Simulation summary

Calculations on platinum with WC yield an orientationally averaged unscreened plasma frequency of 8.473 eV and an orientationally averaged ρλ figure of merit of 3.579 10⁻¹⁶ Ω m². In experiments on it, the plasma energy is 5.15 eV (fcc, optical).